Computed values

NaY2OsO6 in P21/c
functional: HSE06
calculated electronic band gap: 2.74 eV

(H3O)2H2P2O6 in Pccn, no. 56
functional: HSE06
calculated electronic band gap: 7.45 eV